DFT results

Q: What does DFT-r2SCAN give for TaW2MoN4 [Pmm2, No. 25]?
A: The DOS near E_F (about ±0.2 eV) is 0.417 states/eV per atom.

Q: What does TASK give for Ga4GeSb2Te [I-42m]?
A: The CBM effective mass is 0.05 m_e.

Task: estimate the DFT-HSE06 result for MnAlTe [F-43m, No. 216] (on the lattice of MnRhTe).
Answer: net spin moment 1.30 Bohr magnetons per atom

Q: What does PET-OMat-S (machine-learned potential) give for GdSc3In2N6 [P3m1, No. 156]?
A: The lowest zone-center optical phonon frequency (negative if imaginary) is 62.06 cm^-1.

Q: What does vdW-DF-cx give for In3BP4 [R3m] (on the lattice of Ga3BP4)?
A: The DOS near E_F (about ±0.2 eV) is 0.059 states/eV per atom.

Task: estimate the DFT (LDA) result for MgSc2In [Fm-3m].
Answer: DOS near E_F (about ±0.2 eV) 0.889 states/eV per atom and mean carrier speed at the Fermi energy 2.284 10⁵ m/s

Task: estimate the LAK result for B1 aluminium nitride (remark: doubtful: it includes the strain energy of another functional's geometry).
Answer: E − E_WZ 217.7 meV atom⁻¹

Q: What does SOGGA give for ordered Ba0.5Ca0.5Si2 [I-4m2, No. 119]?
A: The DOS near E_F (about ±0.2 eV) is 0.284 states/eV per atom.

Task: estimate the GFN1-xTB (tight binding) result for Cu7Sn [Fm-3m] (remark: without LO-TO splitting).
Answer: highest Γ-point phonon frequency 215 cm^-1

Task: estimate the DFT-PBEsol result for Al2BAs3 [P3m1, No. 156].
Answer: calculated band gap E_g 0.38 eV

Q: What does DFT-PBEsol give for cesium hexafluoroaurate(V) [R-3, No. 148] (-3% biaxial strain in the (10-10) plane)?
A: The E_strained − E_unstrained is 2.952 meV atom⁻¹ and the average in-plane stress (tensile positive) is -0.909 GPa.

Q: What does HSEsol give for ordered Mg0.5Hg0.5O [Pmmn, No. 59]?
A: The calculated band gap E_g is 0.62 eV.

Task: estimate the rev-vdW-DF2 result for Hg2Sn4Se5Te [P3m1, No. 156] (remark: doubtful: it includes the strain energy of another functional's geometry).
Answer: ΔH_f -0.31 eV/atom

Q: What does rSCAN give for ordered MoSn1.5Ge0.5 [Fmm2, No. 42]?
A: The DOS near E_F (about ±0.2 eV) is 0.382 states/eV per atom.

Q: What does DFT-HSE06 give for AuNi5Sn2 [I4/mmm, No. 139]?
A: The calculated band gap E_g is 0.00 eV.

Task: estimate the DFT-PBEsol result for GaInAsN [P3m1, No. 156].
Answer: elastic constant C44 26.71 GPa, Hill-averaged Poisson ratio 0.337, hardness (Vickers, empirical estimate) 4.527 GPa, longitudinal wave speed c_L in a polycrystal 4.500 km s⁻¹, speed of sound (shear waves, polycrystal) 2.232 km s⁻¹ and Debye temperature from elastic constants 280.2 K